Simulation summary

When an In atom (bonded to 6 O; 3.84 Å from the defect) at an O vacancy (charge 0; the missing O was bonded to 2 Ga and 3 Zn; nearest metals Zn at 1.7 Å, Ga at 1.7 Å, Ga at 2.3 Å, Zn at 2.4 Å and Zn at 2.5 Å) in reduced-density amorphous InGaZnO4 (ρ = 5.53 g cm⁻³) is calculated with DFT-r2SCAN (remark: such values missed their lab check, which had only other elements; a learned potential made the glass), the quadrupole coupling C_Q of ¹¹⁵In is -132 MHz and the field-gradient asymmetry η is 0.39.